RPBE at r²SCAN's lattice run on alpha-alumina (space group No. 167), Ga–Si defect pair (Ga_Al–Si_Al), charge +1, C1 symmetry finished: mean Si–O distance (defect Si to 3 O neighbours) = 1.766 angstrom